Compound & Symmetry & Case & Theory & Remark & Result \\
\hline
lanthanum silver antimonide (LaAgSb$_{2}$) & P4/nmm, no. 129 & neutral La vacancy, 32-atom supercell, referenced to the pure elements & r2SCAN & - & defect formation enthalpy ΔH$_{f}$ 5.36 eV \\
magnesium cadmium zinc sulfide (MgCdZn$_{2}$S$_{4}$) & R3m, no. 160 & substitutional Al on the Zn site (site 1 of 2), substitution level 1/8 & PET-OMat-S (machine-learned potential) & - & energy of substitution 0.00 eV \\
SnGe$_{4}$STe$_{4}$ & Cm, no. 8 & neutral Te vacancy (site 4 of 4), 30-atom supercell, referenced to the pure elements & PBEsol & doubtful: it includes the strain energy of another functional's geometry & defect formation enthalpy ΔH$_{f}$ 2.54 eV \\
Ti5Ge3 & P63/mcm & neutral Ti vacancy (8-fold site), 32-atom cell & PBE & - & average outward relaxation of the first-neighbor shell around the defect -0.065 Å; maximum displacement of a host atom from its unrelaxed position 0.099 Å \\
InB5N6 & P31m & - & PET-MAD-S 1.6 (machine-learned potential) & - & bulk modulus K 334 GPa \\
Ga3As2Sb & Cm & neutral Sb-on-As antisite, 30-atom cell, from the pure elements & PBE & - & defect formation enthalpy ΔH$_{f}$ 0.46 eV \\
BiScSeTe$_{2}$ & - & neutral Te vacancy (next to 1 Bi and 2 Sc) in a sheet, supercell size: 20 atoms & HSE06 & doubtful & E$_{vac}$ − E$_{CBM}$ 4.45 eV \\
MnS2 & Fd-3m & (001) surface, 7.0 Å film & PBEsol & - & magnetization M 0.89 Bohr magnetons per atom \\
Na$_{3}$Cl$_{2}$Br & I4/mmm, no. 139 & - & r2SCAN & - & lattice parameter along the a axis 4.042 Å; unit-cell parameter c 17.08 Å \\
GeSi5N8 & I-4 & Bi substituting for Si (site 1 of 2), 1 in 10 & mBJ & - & computed widest band gap in the vicinity of the Fermi level 1.671 eV; computed E$_{LUMO}$ − E$_{HOMO}$ 0.521 eV \\
Hg3S2Te & P3m1 & (11-20) surface, 6.6 Å film & PBE & - & ionisation energy 5.40 eV \\
titanium platinum silicide (TiPtSi$_{2}$) & Pm, no. 6 & neutral Si antisite on the Pt site (next to 6 Si and 4 Ti), supercell size: 32 atoms & PBE & - & density of states within about 0.4 eV of the Fermi energy 0.596 states/eV per atom \\
cadmium nickel chloride (CdNiCl$_{4}$) & C2/m, no. 12 & 2D slab, 2-layer slab & rVV10 & - & computed energy gap 1.35 eV \\
intermetallic Ta$_{5}$NbW$_{6}$ & Cm, no. 8 & - & LDA & - & V/N 16.2 Å^3/atom \\
MoWCSi & P31m, no. 157 & - & LDA & - & density of states within about 0.4 eV of the Fermi energy 0.430 states/eV per atom \\
BaRh$_{2}$AsP & I4mm, no. 107 & - & PET-MAD-S 1.6 (machine-learned potential) & - & isotropic shear modulus μ (Hill approximation) 39.55 GPa; polycrystalline Young's modulus (Hill) 101.0 GPa; elastic constant C$_{11}$ 155.6 GPa; elastic constant C$_{12}$ 44.80 GPa; elastic constant C$_{13}$ 44.68 GPa; elastic constant C$_{33}$ 106.9 GPa \\